Computed values

crystal  symmetry  system  method  DOS near EF (about ±0.2 eV) [states/eV per atom]
ReSe₃TeTi  P3m1, trigonal  P = 6 GPa  r²SCAN+rVV10  0.639